CuMg₂Ni [Fm3̄m] by vdW-DF-C09 => density of electronic states g(E) within roughly 0.2 eV on either side of the Fermi level 0.421 states/eV per atom, mean Fermi speed 7.882 10⁵ m/s
Mo₇Ta [P4/mmm] by SOGGA11 => density of electronic states g(E) within roughly 0.2 eV on either side of the Fermi level 0.538 states/eV per atom
AlSc₂Ti [Fm3̄m] by HSE => density of electronic states g(E) within roughly 0.2 eV on either side of the Fermi level 0.493 states/eV per atom, spin polarisation near the Fermi level -14.76 %, largest atomic spin magnetic moment 2.180 μB
HfTa₂ [P6/mmm] by GGA-PBEsol => density of electronic states g(E) within roughly 0.2 eV on either side of the Fermi level 1.290 states/eV per atom, mean Fermi speed 3.288 10⁵ m/s, ħω_p (directional average) 5.554 eV, ωp (basal plane) 5.784 eV, Drude plasma frequency for light polarized along c 5.063 eV, direction-averaged resistivity scaling figure of merit (ρ0λ) 7.334 10⁻¹⁶ Ω m²
ordered TaW₀.₅Mo₀.₅ [Fm3̄m] by OFR2 (remark: doubtful) => density of electronic states g(E) within roughly 0.2 eV on either side of the Fermi level 0.723 states/eV per atom, mean Fermi speed 6.646 10⁵ m/s
Al₂Ti [Cmcm] by DFT-LDA => density of electronic states g(E) within roughly 0.2 eV on either side of the Fermi level 0.744 states/eV per atom
Ta4MoC4 [I4/m] by r²SCAN+rVV10 => density of electronic states g(E) within roughly 0.2 eV on either side of the Fermi level 0.228 states/eV per atom
S₆SnTaTi [P3m1] by GGA-PBEsol => density of electronic states g(E) within roughly 0.2 eV on either side of the Fermi level 0.322 states/eV per atom
MoNbV₂ [P4/mmm] by MS0 => density of electronic states g(E) within roughly 0.2 eV on either side of the Fermi level 1.303 states/eV per atom, mean Fermi speed 4.019 10⁵ m/s
HfS₂Sn [R3̄m] by HISS => density of electronic states g(E) within roughly 0.2 eV on either side of the Fermi level 0.384 states/eV per atom, mean Fermi speed 7.880 10⁵ m/s
LaPtSi [I4₁md], -1.5% (001) biaxial strain, out-of-plane dimension fixed by r²SCAN => density of electronic states g(E) within roughly 0.2 eV on either side of the Fermi level 0.579 states/eV per atom, strain energy 7.858 meV per atom, average in-plane stress (tensile positive) -3.869 GPa
CuGaPt₂ [Pmmm] by r²SCAN => density of electronic states g(E) within roughly 0.2 eV on either side of the Fermi level 0.243 states/eV per atom, mean Fermi speed 8.951 10⁵ m/s, ħω_p (directional average) 6.669 eV, direction-averaged resistivity scaling figure of merit (ρ0λ) 11.35 10⁻¹⁶ Ω m²
ordered Mo₀.₅W₀.₅Au₄ [Cmmm] by rev-vdW-DF2 => density of electronic states g(E) within roughly 0.2 eV on either side of the Fermi level 0.517 states/eV per atom
delafossite CoO₂Pt, +1.2% biaxial strain parallel to (0001) by vdW-DF-cx (remark: doubtful: the average over energy may be far from the value at the Fermi level itself, and can even change the other way) => density of electronic states g(E) within roughly 0.2 eV on either side of the Fermi level 0.183 states/eV per atom
CaGeIr₂Si [I4mm], -1% biaxial strain parallel to (100) by WC => density of electronic states g(E) within roughly 0.2 eV on either side of the Fermi level 0.275 states/eV per atom
infinite-layer CuO₂Sr, under uniaxial strain of +3.6% in the [110] direction by DFT-LDA => density of electronic states g(E) within roughly 0.2 eV on either side of the Fermi level 0.192 states/eV per atom, mean Fermi speed 6.406 10⁵ m/s
WHf2S5Te [P3m1] by DFT-LDA => density of electronic states g(E) within roughly 0.2 eV on either side of the Fermi level 0.550 states/eV per atom
Co₂CuNb [Fm3̄m], -0.75% biaxial strain parallel to (001) by GGA-PBEsol => density of electronic states g(E) within roughly 0.2 eV on either side of the Fermi level 0.374 states/eV per atom, mean Fermi speed 3.516 10⁵ m/s, strain energy 0.127 meV per atom, average in-plane stress (tensile positive) -0.167 GPa
LiZn₃Zr₄ [P4/mmm] by BLYP => density of electronic states g(E) within roughly 0.2 eV on either side of the Fermi level 0.636 states/eV per atom
La3AlO [Pm-3m] by HISS => density of electronic states g(E) within roughly 0.2 eV on either side of the Fermi level 0.462 states/eV per atom
Au₄Ti [I4/m], +2.4% biaxial strain parallel to (110) by mBEEF (remark: doubtful: the average over energy may be far from the value at the Fermi level itself, and can even change the other way) => density of electronic states g(E) within roughly 0.2 eV on either side of the Fermi level 0.584 states/eV per atom
SrLaGe4 [I-4m2] by GGA-PBEsol => density of electronic states g(E) within roughly 0.2 eV on either side of the Fermi level 0.416 states/eV per atom, ħω_p (directional average) 3.627 eV, ωp (basal plane) 3.533 eV, Drude plasma frequency for light polarized along c 3.807 eV, direction-averaged resistivity scaling figure of merit (ρ0λ) 21.59 10⁻¹⁶ Ω m², in-plane ρλ product 22.31 10⁻¹⁶ Ω m²
CaMg3Au4 [P4/mmm] by GGA-PBEsol => density of electronic states g(E) within roughly 0.2 eV on either side of the Fermi level 0.326 states/eV per atom
LaAu2Al [R-3m] by mBEEF => density of electronic states g(E) within roughly 0.2 eV on either side of the Fermi level 0.723 states/eV per atom, mean Fermi speed 4.768 10⁵ m/s
S₄WZr [P2/m] by vdW-DF3-opt2 => density of electronic states g(E) within roughly 0.2 eV on either side of the Fermi level 0.537 states/eV per atom
GaMnSi [I4/mmm], +2% biaxial strain parallel to (001) by GGA-PBEsol => density of electronic states g(E) within roughly 0.2 eV on either side of the Fermi level 0.599 states/eV per atom, strain energy 9.272 meV per atom, average in-plane stress (tensile positive) 5.596 GPa
D022-Mn3Ga [I4/mmm], +2% uniaxial strain along [001] by WC => density of electronic states g(E) within roughly 0.2 eV on either side of the Fermi level 0.749 states/eV per atom, mean Fermi speed 2.929 10⁵ m/s, spin polarisation near the Fermi level -57.15 %, largest atomic spin magnetic moment 3.028 μB [experiment: unstrained Mn3Ga (D0_22, I4/mmm): ordered moment 3.29 μB (for Mn, 2b site, total magnitude, tilted 21 deg from c-axis, neutron diffraction)]
InMo₃ [P4/mmm] by optB88-vdW => density of electronic states g(E) within roughly 0.2 eV on either side of the Fermi level 0.677 states/eV per atom, mean Fermi speed 3.220 10⁵ m/s, Hill shear modulus 67.21 GPa, Hill-averaged Young's modulus 177.4 GPa, elastic stiffness coefficient c11 231.4 GPa, elastic stiffness coefficient c12 151.7 GPa
MgLaNi2P2 [P-3m1] by DFT-LDA => density of electronic states g(E) within roughly 0.2 eV on either side of the Fermi level 0.461 states/eV per atom
AuCa₂Mg [P4/mmm] by BLYP => density of electronic states g(E) within roughly 0.2 eV on either side of the Fermi level 0.847 states/eV per atom, mean Fermi speed 4.625 10⁵ m/s, Hill shear modulus 18.01 GPa, Hill-averaged Young's modulus 46.28 GPa, elastic stiffness coefficient c11 60.90 GPa, elastic stiffness coefficient c12 14.56 GPa
LiRh₂Zr [P4/mmm] by HSE => density of electronic states g(E) within roughly 0.2 eV on either side of the Fermi level 0.342 states/eV per atom, mean Fermi speed 6.650 10⁵ m/s, Hill shear modulus 62.97 GPa, Hill-averaged Young's modulus 166.2 GPa, elastic stiffness coefficient c11 210.0 GPa, elastic stiffness coefficient c12 106.1 GPa
TaCo3Zn2 [P4/mmm] by optB88-vdW => density of electronic states g(E) within roughly 0.2 eV on either side of the Fermi level 0.576 states/eV per atom, largest atomic spin magnetic moment 0.117 μB